First-principles data

At the r²SCAN+rVV10 shifted to the HSE06 gap level, monoclinic Rb3CuMg2Br9 (C2/m, No. 12) shows a calculated onset above band gap of 0.31 eV, an onset of direct absorption at 10 per μm of 1.97 eV, a direct absorption at 589 nm of 14 per μm and an efficiency of an ideal solar cell 0.5 μm thick by direct absorption of 26.1 %.

At the r²SCAN+rVV10 shifted to the HSE06 gap level, triclinic C5H9N3S (P-1, No. 2) shows a calculated onset above band gap of 0.12 eV, an onset of direct absorption at 10 per μm of 3.62 eV, a direct absorption at 589 nm of 0.00 per μm and an efficiency of an ideal solar cell 0.5 μm thick by direct absorption of 0.8 %.

At the r²SCAN+rVV10 shifted to the HSE06 gap level, orthorhombic Fr2NpO3 (Cmc21, No. 36) shows a calculated onset above band gap of 0.01 eV, an onset of direct absorption at 10 per μm of 2.70 eV, a direct absorption at 589 nm of 0.00 per μm and an efficiency of an ideal solar cell 0.5 μm thick by direct absorption of 11.1 %.

According to r²SCAN+rVV10 shifted to the HSE06 gap, trigonal Rb2CuIrCl6 (P-3m1, No. 164) has a calculated onset above band gap of 0.17 eV, an onset of direct absorption at 10 per μm of 2.91 eV, a direct absorption at 589 nm of 0.00 per μm and an efficiency of an ideal solar cell 0.5 μm thick by direct absorption of 8.0 %.

According to r²SCAN shifted to the HSE06 gap, monoclinic Na2MgZrS4 (P2/m, No. 10) has a calculated onset above band gap of 0.10 eV, an onset of direct absorption at 10 per μm of 3.32 eV, a direct absorption at 589 nm of 1.1 per μm and an efficiency of an ideal solar cell 0.5 μm thick by direct absorption of 18.4 %.

According to r²SCAN+rVV10 shifted to the HSE06 gap, Ba2Ca3Bi4 (P21/c) has a calculated onset above band gap of 0.32 eV, an onset of direct absorption at 10 per μm of 1.26 eV, a direct absorption at 589 nm of 48 per μm and an efficiency of an ideal solar cell 0.5 μm thick by direct absorption of 14.1 %.

According to r²SCAN shifted to the HSE06 gap, orthorhombic CaCu2O4 (Pbcm, No. 57) has a calculated onset above band gap of 0.07 eV, an onset of direct absorption at 10 per μm of 2.41 eV, a direct absorption at 589 nm of 0.00 per μm and an efficiency of an ideal solar cell 0.5 μm thick by direct absorption of 17.0 %.

At the r²SCAN+rVV10 shifted to the HSE06 gap level, monoclinic ZnGa2Te2S2 (C2, No. 5) shows a calculated onset above band gap of 0.67 eV, an onset of direct absorption at 10 per μm of 2.98 eV, a direct absorption at 589 nm of 0.34 per μm and an efficiency of an ideal solar cell 0.5 μm thick by direct absorption of 12.9 %.

According to r²SCAN+rVV10 shifted to the HSE06 gap, monoclinic Tl2NdBiS4 (P2/m, No. 10) (remark: 4f levels left out) has a calculated onset above band gap of 0.60 eV, an onset of direct absorption at 10 per μm of 2.67 eV, a direct absorption at 589 nm of 2.5 per μm and an efficiency of an ideal solar cell 0.5 μm thick by direct absorption of 16.4 %.

At the r²SCAN shifted to the HSE06 gap+SOC level, TlPbSeI (R3m) shows a calculated onset above band gap of 0.36 eV, an onset of direct absorption at 10 per μm of 1.96 eV, a direct absorption at 589 nm of 14 per μm and an efficiency of an ideal solar cell 0.5 μm thick by direct absorption of 21.8 %.

At the r²SCAN shifted to the HSE06 gap+SOC level, rhombohedral PbGeTe2 (R-3m, No. 166) shows a calculated onset above band gap of 0.05 eV, an onset of direct absorption at 10 per μm of 0.85 eV, a direct absorption at 589 nm of 130 per μm and an efficiency of an ideal solar cell 0.5 μm thick by direct absorption of 4.2 %.

At the r²SCAN shifted to the HSE06 gap level, Ag2HgSiSe2S2 (Fmm2) shows a calculated onset above band gap of 0.27 eV, an onset of direct absorption at 10 per μm of 2.43 eV, a direct absorption at 589 nm of 5.7 per μm and an efficiency of an ideal solar cell 0.5 μm thick by direct absorption of 23.7 %.

According to r²SCAN shifted to the HSE06 gap, tetragonal CaZnPF (P4/nmm, No. 129) has a calculated onset above band gap of 1.25 eV, an onset of direct absorption at 10 per μm of 3.63 eV, a direct absorption at 589 nm of 0.00 per μm and an efficiency of an ideal solar cell 0.5 μm thick by direct absorption of 2.2 %.

At the r²SCAN shifted to the HSE06 gap+SOC level, tetragonal Ca4BiSbS (I4mm, No. 107) shows a calculated onset above band gap of 0.31 eV, an onset of direct absorption at 10 per μm of 1.85 eV, a direct absorption at 589 nm of 16 per μm and an efficiency of an ideal solar cell 0.5 μm thick by direct absorption of 24.5 %.

At the r²SCAN+rVV10 shifted to the HSE06 gap level, Rb2TlInSe4 (I-4) shows a calculated onset above band gap of 0.09 eV, an onset of direct absorption at 10 per μm of 2.61 eV, a direct absorption at 589 nm of 2.3 per μm and an efficiency of an ideal solar cell 0.5 μm thick by direct absorption of 25.5 %.

According to r²SCAN shifted to the HSE06 gap, trigonal AcAuSbH (P3m1, No. 156) has a calculated onset above band gap of 0.85 eV, an onset of direct absorption at 10 per μm of 1.52 eV, a direct absorption at 589 nm of 40 per μm and an efficiency of an ideal solar cell 0.5 μm thick by direct absorption of 4.6 %.